Relaxed structures from a DFT study of interstitial H in amorphous Ga-Sn-Zn oxide (Ga:Sn:Zn = 1:2:4)

They can include metastable forms and reference structures, such as a clean host or a free molecule. Learned potentials proposed many of the starting structures, and made any amorphous part.

A periodic cell (Ga10HO95Sn20Zn40, charge +1), relaxed in r2SCAN:
166
Lattice="12.6092 0 0 0 12.6092 0 0 0 12.6092" pbc="T T T"
O 10.464 5.782 0.003
Zn 3.534 9.453 0.173
O 3.702 11.339 0.315
Zn 7.049 4.111 0.374
Sn 8.55 6.788 0.356
O 12.451 9.517 0.392
O 8.228 0.565 0.514
O 9.402 10.024 0.454
Zn 6.409 12.254 0.624
Zn 9.724 11.924 0.676
O 7.128 8.195 0.908
Zn 10.771 3.247 1.079
O 4.608 6.371 1.116
Ga 2.274 12.173 1.084
O 12.232 1.57 1.319
O 12.38 4.386 1.313
Ga 2.817 6.586 1.451
O 2.565 8.533 1.629
O 2.563 1.271 1.699
Sn 4.467 2.312 1.662
Sn 1.233 2.835 1.671
O 6.412 2.941 1.671
O 3.009 3.858 1.727
O 7.903 5.428 1.756
Ga 11.338 6.064 1.753
O 5.188 0.475 1.916
O 9.751 7.372 1.972
O 6.32 10.724 2.001
Zn 7.891 1.725 2.155
O 0.069 7.232 2.212
Sn 0.559 9.25 2.246
Zn 10.036 9.335 2.198
Zn 6.056 5.993 2.279
O 1.434 11.1 2.312
O 9.712 2.463 2.495
O 9.954 11.966 2.626
Ga 6.774 8.947 2.664
Zn 11.001 1.001 2.799
O 10.615 5.187 3.213
O 2.431 5.955 3.152
Zn 3.326 9.355 3.338
O 8.424 9.665 3.299
O 5.045 8.536 3.448
O 11.559 9.638 3.38
Sn 5.532 11.934 3.53
O 7.437 0.445 3.631
O 4.36 2.738 3.618
O 0.946 3.144 3.632
Ga 3.43 4.433 3.587
Sn 8.893 6.202 3.584
O 7.12 7.227 3.643
H 0.141 3.671 3.759
Ga 8.506 11.518 3.768
O 5.107 5.348 3.893
O 12.327 0.352 3.997
Zn 0.939 6.751 3.966
O 3.7 11.137 3.964
Zn 1.501 12.012 3.99
O 1.544 8.803 4.083
Zn 9.97 3.521 4.194
Zn 11.348 11.33 4.34
O 8.341 4.523 4.56
Sn 5.161 7.158 4.91
O 6.688 10.883 4.89
O 9.778 7.4 5.003
O 2.383 0.797 5.106
Zn 0.584 1.722 5.057
Zn 6.53 4.427 5.1
Zn 9.037 9.168 5.134
O 5.157 0.513 5.197
O 11.447 2.807 5.194
O 2.923 3.893 5.342
O 9.611 11.097 5.251
Zn 6.981 1.236 5.526
Sn 3.932 2.149 5.515
O 0.008 7.08 5.621
O 0.487 11.025 5.566
O 3.253 7.008 5.676
Sn 0.488 9.056 5.802
Zn 3.517 11.918 5.78
O 5.826 2.91 6.044
O 6.261 6.056 6.205
Zn 2.475 5.365 6.374
O 8.532 1.213 6.543
O 5.311 8.482 6.505
O 7.911 8.916 6.642
O 10.557 4.975 6.684
Sn 10.77 6.992 6.69
Sn 6.354 10.249 6.767
Zn 9.206 12.046 6.9
Sn 11.877 3.426 6.99
O 11.467 8.956 7.096
O 0.561 1.848 7.158
O 4.547 11.148 7.168
Zn 0.156 12.076 7.192
O 0.695 4.824 7.317
Zn 3.426 7.949 7.328
O 3.652 1.672 7.5
O 1.561 9.046 7.533
Sn 7.009 7.311 7.577
O 8.894 6.6 7.744
O 10.963 12.198 7.777
Zn 6.071 2.972 7.917
Ga 9.275 4.759 8.034
O 7.586 11.37 7.98
O 1.88 12.124 8.061
O 3.171 5.67 8.192
Zn 8.837 1.856 8.305
Zn 4.692 0.157 8.386
O 10.558 3.021 8.425
O 7.868 3.644 8.358
Zn 2.927 10.532 8.504
Sn 1.915 1.462 8.669
O 11.45 6.91 8.656
O 6.609 8.933 8.806
Sn 12.576 8.641 8.945
O 6.223 1.237 9.002
O 3.821 8.752 9.008
Sn 1.346 5.256 9.139
O 6.326 6.105 9.055
Zn 8.257 9.861 9.245
Ga 4.636 5.423 9.293
O 5.159 3.676 9.533
O 1.92 3.379 9.558
O 1.411 7.209 9.595
O 12.602 10.52 9.713
O 4.412 11.194 9.731
Sn 10.935 12.011 9.744
O 9.093 0.609 9.857
O 12.534 1.002 9.902
O 9.929 10.265 9.932
Zn 7.243 12.283 9.882
O 9.538 4.975 9.954
Zn 7.473 4.781 10.135
Ga 5.391 9.626 10.066
O 3.326 1.156 10.188
Zn 10.946 3.47 10.246
Ga 3.061 7.836 10.432
O 12.319 4.999 10.464
Sn 10.689 6.468 10.597
Sn 5.664 2.148 10.77
O 3.874 6.189 10.769
O 6.987 10.5 10.842
O 11.84 8.095 10.901
Zn 2.803 2.792 11.225
O 7.433 3.013 11.308
O 9.166 7.712 11.262
Zn 3.944 12.23 11.268
O 2.094 9.115 11.385
O 5.89 0.303 11.485
O 4.795 8.623 11.524
Zn 0.735 10.609 11.534
Zn 8.85 1.596 11.582
Zn 10.462 9.369 11.605
O 10.676 2.485 11.846
O 11.046 12.232 11.796
Sn 12.407 1.159 11.921
O 7.065 5.746 11.87
Zn 5.372 6.789 12.009
O 1.138 2.829 12.193
O 4.433 2.765 12.241
Zn 0.606 4.814 12.204
Zn 0.71 7.904 12.213
O 1.249 12.362 12.16
Zn 7.575 9.723 12.437
O 1.701 6.324 12.592

A periodic cell (Ga10HO95Sn20Zn40, charge +1), relaxed in HSE06:
166
Lattice="12.6092 0 0 0 12.6092 0 0 0 12.6092" pbc="T T T"
O 10.473 5.799 0.004
Zn 3.526 9.462 0.154
O 3.672 11.349 0.292
Zn 7.057 4.123 0.385
Sn 8.553 6.788 0.36
O 12.48 9.522 0.39
O 8.221 0.563 0.52
O 9.406 10.011 0.454
Zn 6.398 12.278 0.633
Zn 9.706 11.911 0.694
O 7.134 8.191 0.908
Zn 10.784 3.234 1.094
O 4.605 6.37 1.117
Ga 2.255 12.173 1.079
O 12.232 1.57 1.325
O 12.384 4.38 1.322
Ga 2.817 6.592 1.447
O 6.399 2.92 1.642
O 2.564 8.538 1.624
O 2.558 1.27 1.683
Sn 4.46 2.304 1.657
Sn 1.235 2.826 1.665
O 3.008 3.838 1.726
Ga 11.335 6.069 1.748
O 7.899 5.438 1.75
O 5.174 0.473 1.932
O 9.74 7.367 1.971
O 6.31 10.726 2.012
Zn 7.894 1.723 2.16
O 0.059 7.245 2.193
Sn 0.566 9.257 2.24
Zn 10.028 9.327 2.201
Zn 6.054 6.03 2.291
O 1.451 11.097 2.327
O 9.717 2.458 2.511
O 9.949 11.97 2.639
Ga 6.773 8.953 2.657
Zn 11.009 0.992 2.813
O 2.426 5.947 3.139
O 10.605 5.204 3.203
Zn 3.33 9.354 3.334
O 8.414 9.672 3.299
O 11.567 9.644 3.352
O 5.05 8.521 3.451
Sn 5.539 11.929 3.53
O 7.435 0.435 3.63
O 4.374 2.752 3.604
O 0.945 3.116 3.618
Ga 3.439 4.44 3.576
Sn 8.893 6.21 3.582
O 7.133 7.236 3.637
H 0.146 3.64 3.758
Ga 8.507 11.517 3.775
O 5.106 5.367 3.9
Zn 0.923 6.753 3.937
O 12.315 0.344 4.034
O 3.728 11.125 3.97
Zn 1.479 12.012 4.007
O 1.537 8.799 4.078
Zn 9.978 3.54 4.19
Zn 11.341 11.31 4.349
O 8.342 4.541 4.55
Sn 5.159 7.167 4.918
O 6.685 10.896 4.904
O 9.765 7.398 5.013
O 2.396 0.8 5.099
Zn 0.582 1.718 5.08
Zn 6.533 4.445 5.108
Zn 9.007 9.161 5.133
O 5.161 0.525 5.174
O 11.465 2.85 5.204
O 2.935 3.886 5.326
O 9.602 11.087 5.254
Zn 6.987 1.24 5.517
Sn 3.945 2.152 5.488
O 12.595 7.082 5.598
O 0.467 10.988 5.581
O 3.272 6.992 5.688
Sn 0.494 9.028 5.798
Zn 3.544 11.93 5.764
O 5.83 2.915 6.044
O 6.273 6.089 6.198
Zn 2.514 5.341 6.393
O 5.304 8.499 6.497
O 8.523 1.2 6.558
O 7.891 8.915 6.649
O 10.565 4.998 6.701
Sn 10.766 7.002 6.69
Sn 6.347 10.248 6.764
Zn 9.204 12.038 6.903
Sn 11.889 3.462 6.991
O 11.485 8.936 7.097
O 0.58 1.912 7.162
O 4.558 11.161 7.166
O 0.694 4.852 7.325
Zn 3.427 7.981 7.312
Zn 0.139 11.947 7.265
O 3.662 1.67 7.464
O 1.556 9.031 7.52
Sn 7.014 7.312 7.583
O 8.893 6.61 7.743
O 10.949 12.176 7.804
Zn 6.094 2.973 7.922
O 7.568 11.355 7.978
Ga 9.29 4.778 8.05
O 1.872 12.137 8.065
O 3.172 5.627 8.217
Zn 8.868 1.877 8.297
Zn 4.699 0.167 8.389
O 10.581 3.049 8.422
O 7.889 3.656 8.363
Zn 2.945 10.552 8.511
Sn 1.945 1.481 8.604
O 11.43 6.926 8.664
O 6.611 8.909 8.814
Sn 12.583 8.62 8.942
O 6.215 1.248 9.018
O 6.326 6.089 9.035
O 3.817 8.762 9.002
Sn 1.35 5.245 9.14
Zn 8.254 9.867 9.237
Ga 4.643 5.413 9.305
O 1.893 3.361 9.548
O 5.167 3.67 9.546
O 1.415 7.196 9.573
O 12.596 10.491 9.687
O 4.431 11.194 9.727
Sn 10.905 12.04 9.769
O 9.083 0.623 9.86
O 12.443 0.973 9.931
Zn 7.238 12.287 9.879
O 9.555 4.99 9.961
O 9.917 10.296 9.951
O 3.287 1.134 10.142
Zn 7.486 4.794 10.14
Ga 5.399 9.624 10.063
Zn 10.967 3.474 10.252
Ga 3.064 7.835 10.413
O 12.332 5.01 10.464
Sn 10.699 6.474 10.607
Sn 5.684 2.161 10.783
O 3.888 6.205 10.763
O 6.988 10.498 10.835
O 11.849 8.087 10.901
Zn 2.773 2.733 11.213
O 7.434 3.022 11.319
O 9.18 7.706 11.278
Zn 3.956 12.241 11.252
O 2.099 9.106 11.367
O 5.892 0.317 11.481
O 4.798 8.632 11.517
Zn 0.738 10.604 11.507
Zn 8.854 1.597 11.594
Zn 10.473 9.376 11.597
O 11.012 12.235 11.819
Sn 12.378 1.145 11.936
O 10.672 2.492 11.857
O 7.075 5.759 11.873
Zn 5.372 6.801 12.016
O 4.41 2.709 12.23
O 1.119 2.813 12.195
Zn 0.605 4.809 12.214
Zn 0.724 7.906 12.213
O 1.211 12.357 12.171
Zn 7.6 9.694 12.409
O 1.703 6.318 12.597

A periodic cell (Ga10HO95Sn20Zn40, charge -1), relaxed in r2SCAN:
166
Lattice="12.6092 0 0 0 12.6092 0 0 0 12.6092" pbc="T T T"
O 1.686 6.296 0.007
Zn 3.559 9.406 0.12
Zn 7.012 4.123 0.306
Sn 8.533 6.795 0.316
O 12.606 9.453 0.332
O 9.234 10.059 0.328
O 3.649 11.319 0.303
O 8.181 0.66 0.487
Zn 9.609 11.937 0.637
Zn 6.414 12.306 0.585
O 7.103 8.175 0.895
Zn 10.732 3.298 1.124
O 4.62 6.398 1.125
Ga 2.289 12.188 1.135
O 12.341 4.417 1.284
O 12.185 1.631 1.381
Ga 2.815 6.559 1.481
O 2.554 8.481 1.517
O 2.558 1.319 1.623
Sn 4.421 2.375 1.649
O 3.012 3.924 1.635
Sn 1.202 2.905 1.72
O 6.353 3.066 1.706
O 7.883 5.426 1.724
Ga 11.334 6.086 1.726
O 5.196 0.539 1.859
O 9.72 7.386 1.914
O 6.387 10.755 1.923
Zn 7.838 1.8 2.146
Zn 9.996 9.36 2.05
Sn 0.655 9.197 2.19
Zn 5.982 5.735 2.257
O 0.035 7.213 2.266
O 1.63 11.07 2.443
O 9.656 2.491 2.507
Ga 6.745 8.945 2.646
O 9.888 11.996 2.557
Zn 10.917 1.013 2.815
O 10.536 5.177 3.125
O 11.557 9.761 3.074
O 2.422 5.957 3.214
O 8.439 9.617 3.248
Sn 8.845 6.203 3.533
O 4.978 8.618 3.475
Sn 5.547 11.976 3.472
O 7.433 0.469 3.559
O 4.215 2.682 3.618
O 1.314 3.25 3.64
O 7.06 7.222 3.61
H 3.98 11.104 3.611
Ga 3.105 4.266 3.661
Ga 8.466 11.489 3.702
O 5.048 5.252 3.893
Zn 3.288 9.406 3.935
O 12.279 0.412 4
Zn 0.898 6.761 4.013
O 1.441 8.766 4.033
Zn 1.359 12.012 4.063
Zn 9.999 3.564 4.195
Zn 11.347 11.271 4.244
O 8.322 4.532 4.551
Zn 0.63 1.908 4.823
Sn 5.205 7.09 4.806
O 6.772 10.895 4.763
O 9.832 7.376 4.902
O 5.206 0.491 5.121
Zn 6.489 4.384 5.072
Zn 9.173 9.175 5.088
O 2.406 0.604 5.179
O 11.442 2.784 5.182
O 9.619 11.126 5.164
Zn 6.999 1.224 5.479
Sn 3.942 2.022 5.518
O 3.013 3.83 5.542
O 0.302 11.041 5.559
O 3.375 7.065 5.733
O 0.134 7.17 5.751
O 2.773 9.853 5.908
O 5.835 2.854 6.034
Sn 0.77 9.138 5.991
O 6.27 6.029 6.172
O 5.554 8.522 6.333
Zn 3.114 11.738 6.36
O 8.578 1.231 6.458
Zn 2.751 5.417 6.468
Sn 10.827 7.037 6.615
O 10.638 5.006 6.671
O 8.082 8.97 6.653
Sn 6.533 10.32 6.675
Zn 9.311 12.083 6.814
O 11.305 9.056 6.906
Sn 11.927 3.418 6.951
Zn 3.695 8.515 7.036
Zn 0.135 12.329 7.021
O 0.593 1.795 7.132
O 4.861 11.262 7.135
O 0.739 4.778 7.318
O 3.68 1.569 7.517
Sn 7.038 7.341 7.48
O 8.898 6.593 7.607
O 10.995 12.246 7.778
Zn 6.096 2.998 7.894
O 7.763 11.406 7.924
Ga 9.289 4.792 7.96
O 1.149 9.147 8.014
O 1.875 12.095 8.037
Zn 8.889 1.881 8.211
O 7.909 3.638 8.294
O 3.196 5.579 8.332
Zn 4.756 0.075 8.424
O 10.595 3.007 8.377
O 11.322 7.086 8.643
Sn 1.96 1.455 8.666
O 6.616 8.959 8.719
O 3.858 8.707 8.924
Sn 11.922 9.059 8.911
O 6.247 1.244 8.988
O 6.408 6.113 8.979
Zn 2.418 10.393 9.048
Sn 1.343 5.162 9.146
Zn 8.309 9.847 9.14
Ga 4.725 5.481 9.338
O 5.207 3.702 9.519
O 1.896 3.298 9.597
O 10.132 10.12 9.65
O 4.221 11.153 9.706
Sn 10.993 12.159 9.748
O 9.144 0.662 9.823
O 12.595 10.781 9.834
Zn 7.324 12.324 9.773
O 9.539 4.994 9.882
O 1.334 6.96 9.884
Ga 5.352 9.654 9.939
O 12.49 1.09 9.964
Zn 7.51 4.82 10.095
O 3.308 1.14 10.225
Zn 10.92 3.447 10.214
Ga 2.961 7.72 10.181
O 12.243 4.95 10.433
Sn 10.709 6.477 10.556
Sn 5.654 2.15 10.741
O 7.099 10.58 10.656
O 4.09 6.392 10.79
O 11.761 8.206 10.874
O 2.227 9.204 11.131
O 9.124 7.69 11.184
Zn 2.761 2.727 11.3
O 7.425 3.027 11.277
Zn 3.954 12.206 11.283
O 5.859 0.295 11.445
Zn 8.855 1.642 11.561
O 5.151 8.923 11.647
Zn 10.286 9.35 11.556
Zn 0.725 10.639 11.618
O 7.065 5.766 11.836
O 10.957 12.291 11.805
O 10.642 2.534 11.869
Sn 12.361 1.203 11.997
Zn 0.826 7.892 11.977
Zn 5.443 7.003 12.101
O 1.092 2.845 12.221
O 4.449 2.79 12.212
Zn 0.571 4.836 12.174
O 1.167 12.389 12.272
Zn 7.247 9.72 12.356
O 10.458 5.824 12.565

A periodic cell (Ga10HO95Sn20Zn40, charge -1), relaxed in HSE06:
166
Lattice="12.6092 0 0 0 12.6092 0 0 0 12.6092" pbc="T T T"
O 1.681 6.306 0.014
Zn 3.549 9.415 0.113
Zn 7.021 4.131 0.316
Sn 8.542 6.794 0.323
O 0.013 9.458 0.342
O 9.231 10.039 0.333
O 3.614 11.33 0.272
O 8.173 0.652 0.492
Zn 6.398 12.335 0.596
Zn 9.587 11.917 0.651
O 7.109 8.165 0.902
Zn 10.739 3.301 1.141
O 4.609 6.406 1.12
Ga 2.27 12.193 1.125
O 12.351 4.416 1.289
O 12.185 1.636 1.388
Ga 2.808 6.574 1.483
O 2.553 8.492 1.533
O 2.554 1.321 1.603
Sn 4.417 2.367 1.635
O 3.011 3.907 1.618
Sn 1.206 2.899 1.697
O 6.348 3.031 1.671
O 7.883 5.434 1.722
Ga 11.344 6.092 1.723
O 5.171 0.529 1.876
O 9.713 7.382 1.919
O 6.377 10.754 1.933
Zn 7.847 1.792 2.149
Zn 9.993 9.354 2.063
Sn 0.658 9.211 2.195
Zn 5.986 5.802 2.265
O 0.027 7.231 2.268
O 1.629 11.08 2.445
O 9.663 2.488 2.523
Ga 6.749 8.951 2.643
O 9.88 11.994 2.568
Zn 10.919 1.002 2.815
O 10.534 5.187 3.11
O 11.565 9.777 3.062
O 2.41 5.948 3.205
O 8.432 9.621 3.257
Sn 8.854 6.21 3.531
O 4.992 8.611 3.491
Sn 5.553 11.966 3.473
O 7.432 0.456 3.557
O 4.221 2.7 3.594
O 1.319 3.236 3.61
Ga 3.083 4.256 3.636
O 7.077 7.227 3.608
H 3.989 11.111 3.626
Ga 8.468 11.486 3.714
O 5.067 5.278 3.896
Zn 3.285 9.376 3.937
O 12.27 0.413 4.021
Zn 0.893 6.781 4.01
O 1.426 8.781 4.041
Zn 1.347 12.019 4.07
Zn 10.01 3.579 4.191
Zn 11.343 11.265 4.259
O 8.334 4.55 4.542
Zn 0.626 1.92 4.815
Sn 5.228 7.095 4.816
O 6.774 10.904 4.777
O 9.829 7.369 4.916
O 5.211 0.5 5.096
Zn 6.5 4.401 5.068
Zn 9.155 9.166 5.097
O 2.422 0.617 5.168
O 11.461 2.818 5.195
O 9.614 11.118 5.171
Zn 7.008 1.225 5.468
Sn 3.964 2.027 5.478
O 3.014 3.814 5.518
O 0.298 11.04 5.579
O 3.407 7.056 5.73
O 0.125 7.196 5.759
O 2.758 9.844 5.915
O 5.848 2.858 6.021
Sn 0.761 9.146 6.003
O 6.289 6.048 6.175
O 5.564 8.524 6.336
Zn 3.121 11.738 6.334
O 8.569 1.214 6.477
Zn 2.815 5.396 6.465
Sn 10.827 7.048 6.627
O 10.656 5.027 6.699
O 8.071 8.967 6.668
Sn 6.53 10.312 6.671
Zn 9.307 12.07 6.827
O 11.296 9.055 6.92
Sn 11.932 3.431 6.961
Zn 3.706 8.515 7.026
O 0.597 1.807 7.144
O 4.867 11.264 7.113
Zn 0.126 12.323 7.059
O 0.743 4.769 7.323
O 3.722 1.58 7.473
Sn 7.046 7.337 7.492
O 8.898 6.594 7.609
O 10.982 12.24 7.806
Zn 6.119 2.989 7.89
O 7.74 11.39 7.923
Ga 9.308 4.802 7.981
O 1.121 9.171 8.021
O 1.89 12.122 8.03
Zn 8.907 1.889 8.214
O 7.927 3.646 8.299
O 3.21 5.535 8.332
Zn 4.775 0.065 8.412
O 10.604 3.022 8.373
Sn 2.032 1.486 8.587
O 11.301 7.112 8.654
O 6.61 8.93 8.728
O 3.844 8.704 8.918
Sn 11.901 9.076 8.917
O 6.242 1.243 8.997
O 6.41 6.097 8.971
Zn 2.434 10.391 9.023
Sn 1.356 5.146 9.136
Zn 8.297 9.844 9.13
Ga 4.734 5.466 9.342
O 5.212 3.689 9.519
O 1.884 3.277 9.575
O 10.121 10.118 9.654
O 4.237 11.138 9.691
O 9.128 0.657 9.833
O 12.563 10.793 9.84
Sn 10.969 12.17 9.772
Zn 7.319 12.318 9.783
O 9.56 5 9.892
O 1.351 6.932 9.863
Ga 5.354 9.637 9.941
O 12.362 1.12 10.007
Zn 7.528 4.825 10.101
O 3.295 1.123 10.174
Zn 10.966 3.421 10.218
Ga 2.958 7.715 10.176
O 12.257 4.952 10.427
Sn 10.724 6.478 10.56
Sn 5.664 2.155 10.742
O 7.091 10.565 10.653
O 4.094 6.392 10.773
O 11.767 8.205 10.871
O 2.224 9.19 11.128
O 9.137 7.674 11.199
Zn 2.728 2.662 11.288
O 7.415 3.028 11.282
Zn 3.969 12.206 11.256
O 5.862 0.303 11.439
Zn 10.278 9.345 11.547
Zn 8.851 1.644 11.573
O 5.144 8.912 11.643
Zn 0.71 10.646 11.615
O 7.079 5.773 11.842
O 10.923 12.281 11.827
O 10.621 2.544 11.893
Sn 12.317 1.195 12.016
Zn 0.829 7.904 11.981
Zn 5.437 6.993 12.094
O 4.425 2.734 12.195
O 1.07 2.834 12.214
Zn 0.572 4.839 12.178
Zn 7.26 9.694 12.345
O 1.13 12.399 12.281
O 10.479 5.848 12.57

A periodic cell (Ga10O95Sn20Zn40), relaxed in r2SCAN:
165
Lattice="12.6092 0 0 0 12.6092 0 0 0 12.6092" pbc="T T T"
O 1.695 6.279 0.012
Zn 3.576 9.364 0.146
Zn 6.995 4.097 0.305
Sn 8.517 6.771 0.33
O 0.036 9.441 0.322
O 9.239 10.047 0.326
O 3.676 11.285 0.301
O 8.163 0.622 0.491
Zn 9.622 11.923 0.629
Zn 6.384 12.275 0.561
O 7.111 8.186 0.921
Zn 10.747 3.28 1.089
O 4.614 6.395 1.136
Ga 2.331 12.162 1.158
O 12.347 4.402 1.28
O 12.206 1.615 1.377
Ga 2.804 6.51 1.493
O 2.576 1.309 1.619
O 3.015 3.926 1.646
O 2.59 8.451 1.599
Sn 4.416 2.372 1.652
Sn 1.207 2.892 1.721
O 6.361 3.02 1.703
O 7.866 5.412 1.746
Ga 11.318 6.058 1.713
O 5.168 0.504 1.88
O 9.708 7.366 1.921
Zn 10 9.332 2.038
O 6.332 10.763 1.983
Zn 7.895 1.817 2.111
O 0.015 7.196 2.23
Sn 0.659 9.178 2.179
Zn 5.975 5.718 2.254
O 9.69 2.493 2.493
O 1.777 11.007 2.5
O 9.926 12.009 2.544
Ga 6.761 8.951 2.662
Zn 10.955 1.019 2.818
O 11.565 9.779 3.031
O 10.554 5.179 3.15
O 2.387 5.942 3.235
O 8.456 9.635 3.25
Sn 8.847 6.186 3.545
O 4.999 8.679 3.532
Sn 5.767 12.071 3.465
O 7.542 0.505 3.591
O 4.226 2.676 3.624
O 1.325 3.224 3.645
O 7.071 7.241 3.632
Ga 3.097 4.258 3.672
Ga 8.574 11.491 3.724
O 5.059 5.254 3.897
Zn 3.191 9.034 3.909
O 12.317 0.383 3.985
Zn 0.793 6.692 3.995
O 1.328 8.691 4.048
Zn 1.378 11.964 4.079
Zn 10.013 3.558 4.194
Zn 11.391 11.25 4.248
O 8.318 4.506 4.544
Zn 0.635 1.883 4.827
Sn 5.264 7.082 4.824
O 6.814 10.906 4.786
O 9.835 7.359 4.911
O 5.184 0.437 5.078
Zn 6.485 4.355 5.071
Zn 9.188 9.154 5.101
O 2.421 0.573 5.18
O 11.442 2.748 5.179
O 9.674 11.098 5.187
Zn 7.018 1.239 5.527
Sn 3.919 2.003 5.512
O 3.029 3.831 5.55
O 0.31 11.014 5.574
O 3.394 7.082 5.681
O 0.123 7.111 5.776
O 2.767 9.813 5.842
O 5.835 2.798 6.022
Sn 0.745 9.1 6.006
O 6.289 5.996 6.19
Zn 2.743 5.439 6.442
O 5.571 8.495 6.355
Zn 3.105 11.683 6.356
O 8.598 1.193 6.482
Sn 10.822 6.999 6.629
O 10.622 4.968 6.669
O 8.092 8.949 6.659
Sn 6.543 10.294 6.697
Zn 9.332 12.049 6.84
O 11.314 9.023 6.916
Sn 11.922 3.388 6.95
Zn 3.698 8.521 7.02
Zn 0.145 12.308 7.029
O 0.601 1.77 7.124
O 4.863 11.24 7.124
O 0.729 4.75 7.312
O 3.69 1.551 7.508
Sn 7.048 7.316 7.504
O 8.903 6.566 7.623
O 11.012 12.22 7.794
Zn 6.089 2.967 7.893
O 7.774 11.383 7.932
Ga 9.282 4.758 7.966
O 1.162 9.115 8.015
O 1.891 12.074 8.03
Zn 8.902 1.854 8.234
O 7.903 3.604 8.291
O 3.187 5.586 8.307
Zn 4.748 0.047 8.424
O 10.601 2.978 8.387
Sn 1.964 1.439 8.664
O 11.318 7.058 8.656
O 6.627 8.941 8.728
O 3.859 8.685 8.914
Sn 11.933 9.022 8.925
O 6.244 1.215 8.985
O 6.404 6.088 8.995
Zn 2.417 10.374 9.041
Sn 1.336 5.148 9.134
Zn 8.323 9.828 9.148
Ga 4.713 5.453 9.318
O 5.192 3.674 9.507
O 1.905 3.287 9.588
O 10.149 10.094 9.66
O 4.215 11.126 9.701
O 9.155 0.629 9.835
O 0.012 10.743 9.838
Sn 11.014 12.127 9.761
Zn 7.331 12.307 9.767
O 9.528 4.964 9.889
O 1.328 6.944 9.883
Ga 5.345 9.626 9.939
O 12.53 1.048 9.968
Zn 7.502 4.792 10.101
O 3.32 1.128 10.22
Zn 10.924 3.428 10.22
Ga 2.963 7.694 10.17
O 12.24 4.933 10.439
Sn 10.692 6.45 10.565
Sn 5.641 2.125 10.734
O 7.098 10.567 10.651
O 4.072 6.348 10.778
O 11.755 8.17 10.892
O 9.111 7.676 11.205
O 2.254 9.161 11.161
Zn 2.769 2.724 11.291
O 7.415 3 11.277
Zn 3.935 12.18 11.275
O 5.839 0.272 11.442
Zn 8.851 1.616 11.562
O 5.163 8.882 11.644
Zn 10.304 9.33 11.568
Zn 0.778 10.619 11.611
O 10.982 12.264 11.812
O 10.65 2.492 11.86
O 7.052 5.743 11.851
Sn 12.389 1.174 11.999
Zn 0.827 7.859 11.963
Zn 5.416 6.957 12.084
O 1.106 2.829 12.222
O 4.453 2.779 12.217
Zn 0.583 4.818 12.169
Zn 7.288 9.64 12.289
O 1.191 12.357 12.308
O 10.427 5.782 12.573
